Ti4BN2 in Cmcm, #63, (130) surface plane
functional: DFT-r2SCAN
E_surf: 2.10 J m⁻²

CuNaSe2 in Cccm, #66, (010) surface plane
functional: DFT-r2SCAN
E_surf: 0.23 J m⁻²